According to r2SCAN+U, Y2MnCrO6 [P21/c] has a Vzz(Cr) of -1.99 ×10²¹ V/m², a Cr-site field-gradient asymmetry parameter of 0.86, a magnitude of CQ(Cr) of 7.20 MHz and a highest NQR transition frequency for Cr of 4.02 MHz. At the r2SCAN level, Ti5PtSb3 [P63/mcm] shows a Sb 5p orbital occupancy per atom of 3.7 and an occupied Sb 5p band center relative to the Fermi level of -3.87 eV. According to r2SCAN+rVV10 shifted to the HSE06 gap, Tl2AgICl6 [C2/m] has a RI at 589 nm (close to the ab-plane normal) of 1.98, a n (λ = 589 nm, E at 5° to a) of 3.56 and a refractive index nb at 589 nm of 4.62. At the r2SCAN level, NiGe3P4 [I-42m] shows a theoretical energy band gap of 0.0 eV. According to r2SCAN, La2Ni3IrSi4 [P-4m2] has a minimum Ni–Si interatomic distance of 2.35 Å, a minimum Ir–Si interatomic distance of 2.40 Å and a minimum La–Ni interatomic distance of 3.12 Å. According to r2SCAN, YbPd2Ge2 [I4/mmm] has an optical reflectivity R at 450 nm of 37 %, an optical reflectivity R at 550 nm of 54 %, an optical reflectivity R at 633 nm of 58 % and an optical reflectivity R at 650 nm of 60 %. At the r2SCAN + SOC level, FrPH2 [Pmmn] shows a valence-band spin splitting Δv of 0.00 meV, a spin-splitting coefficient αVB of 0.00 eV Å, a spin splitting ΔCB of 0.00 meV and a conduction-band spin-splitting constant α of 0.00 eV Å. At the r2SCAN level, V4W5Mo [P4/mmm] shows an imaginary part of the interband dielectric function at 0.5 eV of 42, an imaginary part of the interband dielectric function at 0.75 eV of 31, an imaginary part of the interband dielectric function at 1 eV of 31, an imaginary part of the interband dielectric function at 1.25 eV of 32, an imaginary part of the interband dielectric function at 1.5 eV of 29 and an imaginary part of the interband dielectric function at 2 eV of 25. At the r2SCAN+U level, TlMnCr2O8 [C2/m] shows a magnetic moment of 0.0 Bohr magnetons per atom. According to r2SCAN, YbNi4Au [F-43m] has a magnetic moment of 0.4 Bohr magnetons per atom. At the r2SCAN level, Mn4Se5S [C2/m] shows a ρ × λ (worst axis) of 48.0 ×10⁻¹⁶ Ω m² and a current spin polarisation P of 100 %. According to r2SCAN+rVV10 shifted to the HSE06 gap, C4H3NO3 [P21/c] has a n (λ = 589 nm, E at 12° to a) of 1.60, a refractive index nb at 589 nm of 1.83 and a refractive index (589 nm, 26° from c) of 1.92.